Calculated properties

r2SCAN+rVV10 run on KSnAsS5 (space group Pbam, #55) finished: K 3p PDOS per atom integrated over occupied states = 6.0, potassium 3p band centre (filled states only, valence band top at zero) = -12.76 eV, Sn 5s PDOS per atom integrated over occupied states = 1.2, tin 5s band centre (filled states only, valence band top at zero) = -7.53 eV, Sn 5p PDOS per atom integrated over occupied states = 2.0, As 4s PDOS per atom integrated over occupied states = 1.7